Computed values

[PBEsol+DMFT] (110)-oriented VMnCoSi surface (F-43m), slab thickness = 5.9 Å: largest paramagnetic-state d-shell local moment at long times = 0.857 Bohr magnetons, largest instantaneous d-electron local moment = 2.139 Bohr magnetons, quasiparticle mass renormalization = 1.588
[PBEsol+DMFT] Sc2ZrN3 (P-3m1), Ti_Zr, sublattice concentration 1/4: largest paramagnetic-state d-shell local moment at long times = 0.089 Bohr magnetons, largest instantaneous d-electron local moment = 1.370 Bohr magnetons
[PBEsol+DMFT] Na2NiSe2 (Cmc21): largest paramagnetic-state d-shell local moment at long times = 0.022 Bohr magnetons, largest instantaneous d-electron local moment = 0.927 Bohr magnetons
[PBEsol+DMFT] iron tetranitride (P-1): largest paramagnetic-state d-shell local moment at long times = 0.263 Bohr magnetons, largest instantaneous d-electron local moment = 1.334 Bohr magnetons, quasiparticle mass renormalization = 1.465
[PBEsol+DMFT] Mn2CoGe (F-43m), Mg_Ge, sublattice concentration 1/8: largest paramagnetic-state d-shell local moment at long times = 3.333 Bohr magnetons, largest instantaneous d-electron local moment = 3.535 Bohr magnetons
[PBEsol+DMFT] (100)-oriented SrFeRhAs2 surface (I-4m2), slab thickness = 7.9 Å: largest paramagnetic-state d-shell local moment at long times = 2.098 Bohr magnetons, largest instantaneous d-electron local moment = 2.417 Bohr magnetons
[PBEsol+DMFT] Pd2In3 (P-3m1), Fe_Pd, sublattice concentration 1/12: largest paramagnetic-state d-shell local moment at long times = 2.313 Bohr magnetons, largest instantaneous d-electron local moment = 2.608 Bohr magnetons
[PBEsol+DMFT] Co2B (I4/mcm), Na substituting for Co, 1 in 16: largest paramagnetic-state d-shell local moment at long times = 0.502 Bohr magnetons, largest instantaneous d-electron local moment = 1.512 Bohr magnetons
[PBEsol+DMFT] Y2MnSe4 (I41/amd), S substituting for Se, 1 in 16: largest paramagnetic-state d-shell local moment at long times = 4.833 Bohr magnetons, largest instantaneous d-electron local moment = 4.850 Bohr magnetons
[PBEsol+DMFT] HfTiFe2Ir2Ga2 (P-4m2): largest paramagnetic-state d-shell local moment at long times = 0.170 Bohr magnetons, largest instantaneous d-electron local moment = 1.681 Bohr magnetons
[PBEsol+DMFT] KCu2NbSe4 (Pm): largest paramagnetic-state d-shell local moment at long times = 0.035 Bohr magnetons, largest instantaneous d-electron local moment = 1.678 Bohr magnetons
[PBEsol+DMFT] ordered Hf1.5Ti0.5BiP (P3m1), O_P (next to 3 Hf and 3 Ti), 25% O-doped: largest paramagnetic-state d-shell local moment at long times = 0.368 Bohr magnetons, largest instantaneous d-electron local moment = 1.656 Bohr magnetons